DFT results

Pt(111) [Fm$\bar{3}$m]/CdAs$_{2}$(110) [I4$_{1}$22] / r2SCAN+rVV10 / minimum atom–atom distance between film and substrate: 2.38 angstrom / dipole-induced potential shift at the interface: 0.911 eV